Compound, Theory, Remark, Transition-state Si–Br bond length for the bond being broken [Å], Magnitude of the TS imaginary frequency with the slab atoms held fixed [cm-1], "q_ads(TS), net Bader charge [e]", ZPE(TS) − ZPE(reactant state) [eV]
SiBr₂Cl* decomposition to SiBrCl* + Br* on the Si termination of C49-TiSi₂(021) in the a < c < b cell setting, rev-vdW-DF2, -, 3.44, 88, -0.85, -0.02
surface reaction SiBr₂(CH₃)₂_ads → SiBr(CH₃)₂_ads + Br_ads on single-crystal Mo(110), rev-vdW-DF2, "the barrier may be too low, as DFT didn't follow the whole path", 2.45, 94, -0.22, -0.02
the reaction SiBrCl3* → SiCl3* + Br* on Si-terminated tetragonal WSi2(112), rev-vdW-DF2, -, 2.30, 72, -0.30, -0.02
the reaction SiBr3Cl* → SiBr2Cl* + Br* on Si-terminated NbSi2(10-12), rev-vdW-DF2, -, 2.37, 78, -0.23, -0.02
dissociation of adsorbed SiH₃Br into SiH₃* and Br* on Si-terminated Mo₅Si₃(110), rev-vdW-DF2, "the barrier may be too low, as DFT didn't follow the whole path; it probably has a faster way to split", 2.89, 99, -0.38, 0.01
the reaction SiBrCl3* → SiCl3* + Br* on Si-terminated TiSi(210) (axes b < c < a), rev-vdW-DF2, -, 2.31, 74, -0.18, -0.02